Compound, Space group, Theory, Unscreened plasma energy of free electrons [eV], Least unscreened plasma energy over polarisations [eV], Lowest plasmon [eV], Plasmonic quality −ε1/ε2 at 633 nm, Sunlight absorbed by an opaque piece [%], Daylight through a 10 nm film [%]
Y3Ga2Al7, Cmmm, r²SCAN, 3.73, 2.98, 14.50, 0.05, 38, 18